Calculated properties

formula & symmetry & system & theory & remark & result \\
\hline
amorphous In-Zn oxide (In:Zn = 1:5) & - & Zn atom (bonded to 4 O; 3.22 Å from the defect) at an O vacancy with one H 2.6 Å away (charge +1; as H on metal; the missing O was bonded to 1 In and 3 Zn; the metals nearest to the vacant site are Zn at 2.4 Å, Zn at 2.6 Å, Zn at 2.7 Å, In at 2.9 Å and Zn at 3.1 Å) & DFT (r2SCAN) & such values missed their lab check; a learned potential made the glass; includes a lasting rearrangement of the glass & QCC C_Q for Zn-67 -11.5 MHz; η (EFG) 0.51 \\
Nb$_{2}$N (niobium subnitride) & #162 & fluorine trapped by the nitrogen vacancy, energetically preferred site on the N sublattice & DFT (r2SCAN) & not checked against measurements & log10 of the vacancy-to-host-atom ratio at which half of the fluorine is trapped at 100 °C -14.1; log10 of the vacancy-to-host-atom ratio at which half of the fluorine is trapped at 400 °C -8.2; log10 of the vacancy-to-host-atom ratio at which half of the fluorine is trapped at 800 °C -5.4 \\
gaseous Fe(NO)2 & - & name: dinitrosyliron & binary-encounter-Bethe (BEB) theory on G0W0 levels//ωB97X-D3(BJ) & not checked against measurements; spin-contaminated & σ$_{max}$ (total electron-impact ionization) 10.4 Å²; electron kinetic energy at the ionisation cross-section peak (E$_{peak}$) 98 eV \\
HCO adsorbed on Ru(0001) precovered with 11.8 O per nm² & - & 1.02 nm² cell & rev-vdW-DF2 & - & net adsorbate charge (Bader partitioning of the electron density) -0.32 e; adsorbate-induced work function change -0.16 eV; highest harmonic wavenumber of the adsorbate 2919 cm-1 \\
bare Ir(111) & - & surface Ir atom (bonded to 9 Ir, and to Ru of the adsorbate; level with the adsorbate-free surface's top heavy atom; one of 4 alike) beside the adsorbed product of the step Ru(EtCp)2 → Ru(EtCp)* + EtCp*, coverage 0.98 per nm² & r2SCAN+rVV10 & the product may have lower forms & Ir-Ir bond length (min) 2.70 angstrom; maximum bond distance r$_{max}$(Ir–Ir) 2.73 angstrom; Ir–Ru(ads) bond length 3.17 angstrom \\
zinc-blende GaAs & F-43m & O on As's site next to Si on Ga's site, charge +2, Cs symmetry, atom: the defect's O, with 1 Si and 1 Ga as neighbours & DFT (r2SCAN) & - & largest wavenumber from the one-atom partial Hessian (rest of the lattice frozen) 702 cm-1; second-highest vibrational wavenumber from the single-atom partial Hessian (all other atoms frozen) 304 cm-1; lowest vibrational wavenumber from the single-atom partial Hessian (all other atoms frozen) 228 cm-1 \\
clean NiAl(110) slab & - & Cl atom (bonded to Nb) of intact adsorbed NbCl5, surface coverage 1.08 nm⁻² & r2SCAN ΔSCF on r2SCAN+rVV10 geometries & not checked against measurements & initial-state part of the Cl 2p3/2 shift (relative to Cl bonded to Nb in gaseous NbCl5, a mean over 5 such atoms, after adding the adsorbate-free surface's work function) -1.43 eV \\
bare Cu(111) slab & - & Nb atom (bonded to 5 F, and to Cu of the surface) of intact adsorbed NbF5, surface coverage 1.14 nm⁻² & r2SCAN ΔSCF on r2SCAN+rVV10 geometries & its lab check passed, but had no case like this; its calibration, in a metal, may not carry over; less sure for a transition metal in a compound & Nb 3d5/2 BE (vs. E$_{F}$, one-point calibration to experiment) 207.20 eV \\
amorphous HfO$_{2}$/amorphous SiO$_{2}$ stack sandwiched between TiN(001) electrodes with 1.7 additional oxygen atoms/nm² & - & Ti atom (bonded to 5 N at 2.05 to 2.13 Å; 2.2 Å from the defect's centre; 4.2 Å into the electrode from the electrode's outer plane against the amorphous HfO2) at an N vacancy (4.2 Å into the electrode from the electrode's outer plane against the amorphous HfO2) in a stack & r2SCAN ΔSCF & atoms' shifts narrowly missed their lab check; one small model of the interface; the stack has a lower, rebuilt form & Ti 2p core-level shift relative to the same atom in the defect-free structure -0.28 eV \\
V$_{2}$N (divanadium nitride) & #162 & vacancy-mediated migration of platinum, substitutional on the V site, paired with a V vacancy, chemical potentials limited by the elemental phases or spontaneous vacancy formation, competing compounds neglected & DFT (r2SCAN) & this method missed its lab check; diffusion in real samples may be far faster & activation energy for diffusion including vacancy formation in the vanadium-rich limit 4.82 eV; activation energy for diffusion including vacancy formation in the nitrogen-rich limit 3.17 eV \\
wurtzite zinc(II) oxide & #186 & lithium incorporated on the zinc sublattice paired with lithium incorporated on the zinc sublattice (Li$_{Zn}$–Li$_{Zn}$), charge -1, spin 1/2, about C1 symmetry, nucleus: Zn with 4 O at 1.94 to 1.99 Å, 1.99 Å from the atom with the most spin & DD-PBE0 on HSE06 geometries & the isotropic part lacks core polarization & isotropic hyperfine coupling constant of ⁶⁷Zn -19.3 MHz; axial hyperfine parameter b(⁶⁷Zn) (where A∥ = a + 2b) 2.29 MHz \\
a-InGaZnO (In:Ga:Zn = 2:1:2) & - & Zn atom (bonded to 4 O at 1.89 to 2.05 Å), undefected host, quenched structure no. 6 & HSE06 on r2SCAN geometries & such values missed their lab check; a learned potential made the glass & QCC C_Q for Zn-67 -26.8 MHz \\
single-layer NbOI$_{2}$ with the NbOI$_{2}$ structure & - & biaxial strain of +1%, optimized from a polar starting geometry & DFT-PBEsol & not checked against measurements & VBM relative to the vacuum level above -5.224 eV; E$_{CBM}$ − E$_{vac}$ (top side) -4.482 eV \\
Ga-Zn-O in the amorphous phase (Ga:Zn at. ratio 5:1) & - & O atom (bonded to 3 Ga; 3.41 Å from the defect) at an O vacancy (charge +2; the missing O was bonded to 3 Ga; nearest metals Ga at 1.5 Å, Ga at 2.0 Å, Ga at 2.8 Å, Ga at 3.0 Å and Ga at 3.4 Å) & LAK on r2SCAN geometries & such values missed their lab check; a learned potential made the glass; the sign means little, as η is near 1 & nuclear quadrupole coupling constant C_Q of ¹⁷O 3.70 MHz \\
the aqueous cleavage of the Si-N bond of Si(NH2)3-NH2 (a cluster model of silicon nitride) by water & - & 4 further explicit waters, in pure water, associative path & ωB97M-V/SMD//B3LYP-D4 & this method missed its lab check & ΔG$_{RC}$ relative to isolated reactants (T = 25 °C) 11.5 kJ mol⁻¹; first transition-state free energy referenced to the reactants at infinite separation (silicon–oxygen bond formation, 25 °C) 75.7 kJ mol⁻¹; free energy of intermediate 1 (adduct) at 25 °C with respect to the separated reactants -6.9 kJ mol⁻¹; Gibbs free energy of the second intermediate (adduct) relative to the separated reactants at 25 °C -4.7 kJ mol⁻¹; G(TS2) − G(separated reactants) for the Si–N bond-breaking step at 25 °C -4.3 kJ mol⁻¹; relative Gibbs energy of the post-reaction complex (25 °C, separated reactants as zero) -71.2 kJ mol⁻¹ \\
V_O near the interfaces of SiO$_{2}$ on the two polar faces of 4H-SiC & - & 3.1 Å into the amorphous SiO2 from interface 1, the Si face, (0001), of 4H-SiC against SiO2, total charge +1, reaction: Si-H-Si → Si-Si + H on a nearby anion & DFT (r2SCAN) & one path at one site in one model; not checked against measurements & E$_{TS}$ − E$_{IS}$ 2.39 eV; reverse barrier 2.05 eV; reaction energy ΔE$_{r}$ (E$_{FS}$ − E$_{IS}$) 0.33 eV \\
V_P near the interface of Al$_{2}$O$_{3}$ with the In-terminated (001) face of InP & - & 8.0 Å into the InP from interface 1, the upper cation-terminated (001) face of InP against Al$_{2}$O$_{3}$, site bonded to 4 In & hybrid DFT (HSE06) & one site in one model; this method missed its lab check & a$_{iso}$ (115In, atom with the most spin, q = 0) 3035.4 MHz \\
bilayer 1T-MgBr$_{2}$ with antiparallel AbC–CbA stacking order & - & atomic planes listed from the bottom, A/B/C for anions and a/b/c for cations & rev-vdW-DF2 & not checked against measurements; sensitive to the choice of valence shells & ΔE vs. AbC AcB stacking 51.60 meV per unit cell; distance from the top atomic plane of the lower layer to the bottom atomic plane of the upper layer 3.825 angstrom \\
In-Ga-O in the amorphous phase (In:Ga at. ratio 1:1) & - & O atom (bonded to 1 In and 2 Ga at 1.86 to 2.19 Å), undefected host, quenched structure no. 7 & DFT (r2SCAN) & such values missed their lab check; a learned potential made the glass & nuclear quadrupole coupling constant C_Q of ¹⁷O 6.36 MHz; η (EFG) 0.40 \\
atomic H on the N-terminated ε-TaN(10-11) surface & - & 1.2 H atoms/nm², most stable site & rev-vdW-DF2 & - & H vibrational frequency (lowest of three modes, frozen lattice) 618 cm-1; H vibrational frequency (second highest of three modes, frozen lattice) 1224 cm-1; largest of the three hydrogen vibration frequencies in the rigid-lattice approximation 1355 cm-1 \\
gas-phase oxidative addition IrCp + H2O → IrHCp(OH) & - & - & ωB97X-D3(BJ) & - & entropy change of the reaction at 298 K and 1 bar -177.0 J/(mol K); zero-point energy difference (products minus reactants) 9.7 kJ mol⁻¹ \\
SiH$_{3}$Cl on Si-terminated Mo$_{3}$Si(110) with 17.7 F atoms per nm² preadsorbed & - & 1.35 nm² surface supercell & rev-vdW-DF2 & the surface itself rearranges & net adsorbate charge (Bader partitioning of the electron density) 0.03 e; adsorbate-induced work function change -0.10 eV; highest harmonic wavenumber of the adsorbate 2205 cm-1 \\
clean NiSi(010) surface (indexed in Pnma with b as the shortest axis) & - & surface Ni atom (bonded to 4 Si, and to S of the adsorbate; 0.2 Å above the adsorbate-free surface's top heavy atom) beside intact adsorbed SO2, surface coverage 0.89 nm⁻² & RPBE ΔSCF on r2SCAN+rVV10 geometries & its lab check passed, but had no case like this; the thin slab distorts; the surface is metastable, as it has a lower form; its calibration, in a metal, may not carry over & Ni 2p3/2 BE (vs. E$_{F}$, one-point calibration to experiment) 853.12 eV \\
zinc blende Al0.75Sc0.25N with Mg on 2.08% of the cation sites and Hf on 2.08% of the cation sites & - & stress-free, one quasi-random Al34Sc12HfMgN48 cell & DFT (LDA) & not checked against measurements & unit-cell edge length a 4.475 angstrom \\
trimethylsilylated amorphous SiO$_{2}$ (2.1 OSiMe3 and 2.1 OH per nm²) & - & one impact of a neutral 50 eV Ar atom, normal incidence, aimed 0.1 Å from the highest Si atom, on a line passing 1.55 Å from an H 1.8 Å above the top and 1.67 Å from an H 1.9 Å above the top, slab at 0 K & DFT (r2SCAN) & not checked against measurements; a longer run might end differently; one trajectory, not a mean; a learned potential made the glass & net impact-induced energy change after slab relaxation, counting departed species at rest and taking the unimpacted slab plus free projectile as zero 4.02 eV \\
the aqueous cleavage of the Ge-Ge bond of Ge(GeH3)2(OH)-GeH3 (a cluster model of germanium) by water (helped by NH3) & - & 3 further explicit waters, etchant at 1 mol/L, associative path & ωB97M-V/C-PCM//B3LYP-D4 & this method missed its lab check; ωB97M-V's barriers for Ge and SiGe are far above those from measured etch rates & maximum Gibbs energy rise from the reactants or any minimum to a later transition state at 25 °C 119.2 kJ mol⁻¹; decadic logarithm of the Eyring–Polanyi rate per bond in s⁻¹ at 25 °C with etchant at 1 mol dm⁻³ -8.1 \\
Ti_5 on a bare (110)-oriented rutile TiO$_{2}$ substrate & - & lowest-energy structure found, unreacted with the surface & r2SCAN+rVV10 & this method missed its lab check; the intact adatom is only metastable; rests on an intact structure that is metastable against reacting with the surface; depends on the slab's thickness & energy gain per atom on clustering of isolated adatoms (positive if clustering is favourable) -0.38 eV \\
H$_{3}$PO$_{4}$ attack on a Sc(OH)F(H$_{2}$O)-OSc(OH)$_{2}$(H$_{2}$O) cluster representing Sc$_{2}$O$_{3}$ with Sc–O bond rupture in aqueous medium & - & 3 additional explicit waters, etchant concentration 1 mol/L, via initial coordination of the entering group to the metal & LC-ωPBE-D3(BJ)/SMD//B3LYP-D4 & this method missed its lab check; includes the metal's uptake of water; the metal may hold too few waters; forms with a further bridge, which can be much lower, were left out & relative Gibbs energy of the post-reaction complex (25 °C, separated reactants as zero) -115.5 kJ mol⁻¹ \\
interstitial O in amorphous Ga-Zn oxide (Ga:Zn = 2:1) & - & at a site where it rests at charge 0 as a peroxide ion, with O bonded to Ga at 1.95 Å, Zn at 2.03 Å, Ga at 2.03 Å, and O bonded to Ga at 1.99 Å, Zn at 2.22 Å, Fermi level at the conduction band minimum, against ½O2 & DFT (r2SCAN) & a learned potential made the glass; not checked against measurements, and a related check on crystals missed; a single hole may be bound too weakly; one site in one model; a lower form of another sort isn't counted; the holes would rather be in the valence band & formation energy at charge -1 0.21 eV \\
the reaction CH3CC* → CH2CC* + H* on Al-terminated D023-ZrAl3(110) & - & - & harmonic transition-state theory on r2SCAN+rVV10//rev-vdW-DF2 & the same calculation in rev-vdW-DF2 missed its lab check on barriers & log₁₀ of the forward rate constant k$_{f}$ (s⁻¹) at 200 °C 2.1; log₁₀ of the forward rate constant k$_{f}$ (s⁻¹) at 300 °C 3.9; log₁₀ of the forward rate constant k$_{f}$ (s⁻¹) at 400 °C 5.2; log10(k$_{rev}$/s⁻¹) at 300 °C, per site at unit coverages 3.6 \\
wurtzite-structure GaN containing 8.33 at.% calcium and 4.17 at.% niobium relative to total cations & - & zero stress, one Ga$_{42}$Ca$_{4}$Nb$_{2}$N$_{48}$ special quasirandom structure (SQS) & hybrid DFT (HSE06) & the same calculation in r2SCAN+rVV10 missed its lab check & high-frequency relative permittivity ε$_{∞}$ perpendicular to c 5.28; ε$_{∞}$ parallel to c 5.41 \\
Al_Ga + F near the interface of amorphous HfO$_{2}$ on amorphous InGaZnO$_{4}$ & - & distance from interface 1 into the amorphous InGaZnO$_{4}$: 1.0 Å & hybrid DFT (HSE06) & one site in one model; the passivant doesn't stay bonded at the defect; this method missed its lab check & a$_{iso}$ (17O, atom with the most spin, q = 0) -58.9 MHz \\